Crystal; Space group; System; Theory; Result
TaScCa2O6; P4/mmm; -; PBE; energy of formation -3.04 eV per atom
rhombohedral perovskite GaLaO3; -; +1.2% biaxial strain in the (0001) plane; PET-OMAD-S+D3(BJ) (machine-learned potential); "energy relative to the unstrained cell 3.524 meV/atom; mean in-plane stress, positive in tension 3.633 GPa"